GGA-PBEsol run on cubic Co1 Pt7 (space group Fm-3m) finished: E_f = -0.02 eV per atom
HSE run on monoclinic K1 N1 O2 (space group Cm) finished: E_f = -0.93 eV per atom [experiment: formation enthalpy = -370.2 kJ/mol, or -0.9592 eV/atom (monoclinic, 298 K)]
PET-OMAD-S (machine-learned potential) run on Zn2HgAsI3 (space group Pm) finished: E_f = -0.43 eV per atom
rSCAN run on YScAuAg (space group F-43m) finished: E_f = -0.61 eV per atom
GGA-PBEsol run on Co2SnSi2 (space group P-3m1) finished: E_f = -0.25 eV per atom
GGA-PBEsol run on MoCo3Si4 (space group R3) finished: E_f = -0.52 eV per atom
WC run on tetragonal Si1 Sn1 Sr1 Zn2 (space group I4mm) (remark: doubtful: it includes the strain energy of another functional's geometry) finished: E_f = -0.32 eV per atom
LDA run on tetragonal Br5 K2 Mo1 O1 (space group I4mm) (remark: doubtful: it includes the strain energy of another functional's geometry) finished: E_f = -1.75 eV per atom